## clean tungsten (110) surface, reaction Ru(tmm)(CO)3 → C7H5O3Ru* + H* (by C-H scission; Ru(tmm)(CO)3 = tricarbonyl(trimethylenemethane)ruthenium) at a full inhibitor layer of pyridine (bound by pyridine → C5H4N* + ½ H2; 4.7 per nm²), less one molecule per cell,, A = 1.48 nm², P = 10 Pa
transition-state theory on rev-vdW-DF2//r2SCAN+rVV10 results
remark: not checked against measurements; assumes that the H is carried off; from a constrained structure, not a true saddle; the inhibitors move aside, over an unknown barrier; the top may be a constrained point on the way into the layer; with estimated vibrations
log10 of the net rate per site in s⁻¹, ignoring competing reactions (150 °C): -6.1
log10 of the net rate per site in s⁻¹, ignoring competing reactions (250 °C): -5.5
log10 of the net rate per site in s⁻¹, ignoring competing reactions (350 °C): -5.1

## amorphous SiO2 with 4.1 OH per nm², reaction AlMe3 → AlC2H6* + CH3* (AlMe3 = trimethylaluminium), 1.45 nm² cell, gas at 10 Pa
transition-state theory on r2SCAN+rVV10 results
remark: this method missed its lab check on sticking probabilities; one patch of a glass that a learned potential made; the slab has a lower form; with estimated vibrations
log10 of the net rate per site in s⁻¹, ignoring competing reactions (150 °C): -19.9
log10 of the net rate per site in s⁻¹, ignoring competing reactions (250 °C): -16.3
log10 of the net rate per site in s⁻¹, ignoring competing reactions (350 °C): -13.9
log10 of the net rate per site in s⁻¹, ignoring competing reactions (450 °C): -12.1

## amorphous Si3N4 with 4.3 NH2 and 4.3 NH per nm², carrying the product of Mo(CO)6 → Mo(CO)5* + CO, reaction Mo(CO)5* + H2 → Mo(CO)4(H2)* + CO, A = 1.16 nm², P = 10 Pa
transition-state theory on optB88-vdW//r2SCAN+rVV10 results
remark: not checked against measurements; its edge-sharing tetrahedra may be unusually reactive; one patch of a glass that a learned potential made; the ligand could probably leave far faster unaided; the slab has a lower form
log10 of the net rate per site in s⁻¹, ignoring competing reactions (150 °C): -10.2
log10 of the net rate per site in s⁻¹, ignoring competing reactions (250 °C): -7.1
log10 of the net rate per site in s⁻¹, ignoring competing reactions (350 °C): -5.0
log10 of the net rate per site in s⁻¹, ignoring competing reactions (450 °C): -3.5

## clean ruthenium (0001) surface, reaction Hf(MeCp)2Me(OMe) → C14H19HfO* + H* (by C-H scission; Hf(MeCp)2Me(OMe) = methoxo(methyl)bis(methylcyclopentadienyl)hafnium) at a full inhibitor layer of aniline (bound by aniline → C6H6N* + ½ H2; 1.9 per nm²), A = 1.57 nm², P = 10 Pa
transition-state theory on optB88-vdW//r2SCAN+rVV10 results
remark: not checked against measurements; assumes that the H is carried off; with estimated vibrations
log10 of the net rate per site in s⁻¹, ignoring competing reactions (150 °C): 2.1
log10 of the net rate per site in s⁻¹, ignoring competing reactions (250 °C): 0.8
log10 of the net rate per site in s⁻¹, ignoring competing reactions (350 °C): 0.0